Calculations on B_{i} diffusion in CoSi (space group P213) with r²SCAN+rVV10 + harmonic transition-state theory on rescaled r²SCAN geometries and vibrations (remark: not checked against measurements; most of the impurity would be trapped at vacancies, so a measured diffusivity would be lower) yield a log10 of the diffusion coefficient in m²/s at 100 °C of -28.2, a log10 of the diffusion coefficient in m²/s at 400 °C of -18.2, a log10 of the diffusion coefficient in m²/s at 800 °C of -13.5, an activation energy for diffusion from the Arrhenius slope at 400 °C of 1.66 eV and a log10 of the diffusion pre-exponential factor D0 (m²/s) at 400 °C of -5.7.

Calculations on P_{i} diffusion in Ta (space group Im-3m) with PBEsol + harmonic transition-state theory on rescaled r²SCAN geometries and vibrations (remark: not checked against measurements; most of the impurity would be trapped at vacancies, so a measured diffusivity would be lower) yield a log10 of the diffusion coefficient in m²/s at 100 °C of -19.0, a log10 of the diffusion coefficient in m²/s at 400 °C of -13.3, a log10 of the diffusion coefficient in m²/s at 800 °C of -10.6, an activation energy for diffusion from the Arrhenius slope at 400 °C of 0.96 eV and a log10 of the diffusion pre-exponential factor D0 (m²/s) at 400 °C of -6.1.

Calculations on He_{i} diffusion in Mo3Al (space group Pm-3n) with r²SCAN+rVV10 + harmonic transition-state theory on rescaled r²SCAN geometries and vibrations (remark: not checked against measurements; most of the impurity would be trapped at vacancies, so a measured diffusivity would be lower) yield a log10 of the diffusion coefficient in m²/s at 100 °C of -9.6, a log10 of the diffusion coefficient in m²/s at 400 °C of -8.3, a log10 of the diffusion coefficient in m²/s at 800 °C of -7.7, an activation energy for diffusion from the Arrhenius slope at 400 °C of 0.21 eV and a log10 of the diffusion pre-exponential factor D0 (m²/s) at 400 °C of -6.7.